We ran r²SCAN on non-crystalline Fe67Nb10B23 (remark: a learned potential made the glass) and found that its density is 7.430 g/cm³, its mean coordination is 12.0, its mean bond length is 2.502 Å and its formation energy is 0.00957 eV/atom.
When Zr0.92Hf0.08O1.769N0.154 glass is calculated with r2SCAN with HSE06's shift (remark: a learned potential made the glass), the calculated Tauc gap is 4.05 eV and the refractive index at 633 nm is 2.283.
We ran r²SCAN on Si0.53Al0.47O0.901N0.576 glass (remark: a learned potential made the glass) and found that its static dielectric constant is 7.67.
When amorphous Co60Al20Ta11Fe9 is calculated with r²SCAN (remark: a learned potential made the glass), the density is 8.819 g/cm³, the mean coordination is 12.5, the mean bond length is 2.602 Å and the formation energy is -0.0560 eV/atom.
When non-crystalline Co65Hf9B26 is calculated with r²SCAN (remark: a learned potential made the glass), the density is 9.258 g/cm³, the mean coordination is 11.8, the mean bond length is 2.429 Å and the formation energy is -0.0924 eV/atom.
When Ge21As13Te45S21 glass is calculated with r²SCAN (remark: a learned potential made the glass), the static dielectric constant is 18.2.
When amorphous Ge17Sb11Te72 is calculated with r2SCAN with HSE06's shift (remark: a learned potential made the glass; this method failed a lab check: Tauc gap, between like materials), the calculated Tauc gap is 0.759 eV.
We ran r2SCAN with HSE06's shift on Sn12Ga10Te52S26 glass (remark: a learned potential made the glass; this method failed a lab check: Tauc gap, between like materials) and found that its calculated Tauc gap is 0.569 eV.
We ran r²SCAN on Al0.58Zr0.42O0.734N0.651 glass (remark: a learned potential made the glass) and found that its static dielectric constant is 17.6.
When amorphous Sn65Zn35 oxide is calculated with r2SCAN+rVV10 (remark: a learned potential made the glass), the density is 6.379 g/cm³, the Young's modulus is 119 GPa, the mean coordination of the cations is 5.41, the mean bond length is 2.048 Å and the formation energy is -1.71 eV/atom.
We ran r2SCAN+rVV10 on Sb13Te87 glass (remark: a learned potential made the glass) and found that its Young's modulus is 20.5 GPa, its mean coordination is 2.42, its mean bond length is 2.880 Å and its formation energy is 0.0860 eV/atom.
When (SiO2)0.788(Na2O)0.212 glass is calculated with r²SCAN (remark: a learned potential made the glass), the static dielectric constant is 5.62.
When Ge24Si6Sb22Te48 glass is calculated with r2SCAN+D3 (remark: a learned potential made the glass), the formation energy is 0.0469 eV/atom.
When (SiO2)0.658(Al2O3)0.215(P2O5)0.128 glass is calculated with r²SCAN (remark: a learned potential made the glass), the static dielectric constant is 4.47.
When Ge41Te59 glass is calculated with r2SCAN with HSE06's shift (remark: a learned potential made the glass; this method failed a lab check: Tauc gap, between like materials), the calculated Tauc gap is 0.403 eV.
When (HfO2)0.581(ZrO2)0.344(La2O3)0.075 glass is calculated with r2SCAN with HSE06's shift (remark: a learned potential made the glass), the calculated Tauc gap is 5.29 eV and the refractive index at 633 nm is 2.100.
When (HfO2)0.663(La2O3)0.124(TiO2)0.213 glass is calculated with r²SCAN (remark: a learned potential made the glass), the static dielectric constant is 20.9.
When (SiO2)0.573(Al2O3)0.17(CaO)0.257 glass is calculated with r2SCAN+rVV10 (remark: a learned potential made the glass), the density is 2.655 g/cm³, the Young's modulus is 80.3 GPa, the mean coordination of the cations is 4.54, the mean bond length is 1.900 Å and the formation energy is -3.15 eV/atom.
We ran r2SCAN with HSE06's shift on Sb49Se51 glass (remark: a learned potential made the glass; this method failed a lab check: Tauc gap, between like materials) and found that its calculated Tauc gap is 0.923 eV.
When (In2O3)0.504(MgO)0.286(WO3)0.211 glass is calculated with r2SCAN+rVV10 (remark: a learned potential made the glass), the density is 6.516 g/cm³, the Young's modulus is 95.1 GPa, the mean coordination of the cations is 5.50, the mean bond length is 2.100 Å and the formation energy is -2.05 eV/atom.
We ran r2SCAN+rVV10 on (SnO2)0.739(In2O3)0.087(ZnO)0.174 glass (remark: a learned potential made the glass) and found that its density is 6.506 g/cm³, its Young's modulus is 118 GPa, its mean coordination of the cations is 5.68, its mean bond length is 2.078 Å and its formation energy is -1.74 eV/atom.
We ran r2SCAN+rVV10 on amorphous Si59Al41 oxynitride with 51% N (remark: a learned potential made the glass) and found that its density is 2.913 g/cm³, its Young's modulus is 181 GPa, its mean coordination of the cations is 4.12, its mean bond length is 1.762 Å and its formation energy is -2.03 eV/atom.
We ran r2SCAN with HSE06's shift on amorphous Hf70Te30 oxide (remark: a learned potential made the glass) and found that its calculated Tauc gap is 4.01 eV and its refractive index at 633 nm is 2.082.
When Al0.37Si0.34B0.29O1.133N0.358 glass is calculated with r2SCAN with HSE06's shift (remark: a learned potential made the glass), the calculated Tauc gap is 5.63 eV and the refractive index at 633 nm is 1.658.
We ran r²SCAN on Hf0.71Al0.19Zr0.1O1.248N0.438 glass (remark: a learned potential made the glass) and found that its static dielectric constant is 21.3.
When amorphous Sn29In28Al25Ga18 oxide is calculated with r2SCAN with HSE06's shift (remark: a learned potential made the glass), the refractive index at 633 nm is 1.951.
When (SiO2)0.607(MgO)0.346(Ta2O5)0.047 glass is calculated with a learned potential, the density is 3.049 g/cm³, the number density is 73.27 atoms/nm³ and the mean coordination of the cations is 4.369.
We ran r2SCAN+rVV10 on In12As29Se59 glass (remark: a learned potential made the glass) and found that its density is 4.794 g/cm³, its Young's modulus is 21.1 GPa, its mean coordination is 2.80, its mean bond length is 2.535 Å and its formation energy is -0.193 eV/atom.
We ran r²SCAN on amorphous Zr46Zn30Hf14Ta10 oxide (remark: a learned potential made the glass) and found that its static dielectric constant is 21.6.
When amorphous Si11Te89 oxide is calculated with r2SCAN with HSE06's shift (remark: a learned potential made the glass), the calculated Tauc gap is 3.57 eV and the refractive index at 633 nm is 2.105.
We ran r2SCAN with HSE06's shift on amorphous Ge33Te67 (remark: a learned potential made the glass) and found that its refractive index at 1550 nm is 4.642.
When amorphous Si24Ge15Sb10S51 is calculated with r²SCAN (remark: a learned potential made the glass), the static dielectric constant is 9.29.